## SrMnNpO5 in No. 2, 237Np Mössbauer resonance
r²SCAN results
mean isomer shift δ with respect to NpAl2: -58 mm/s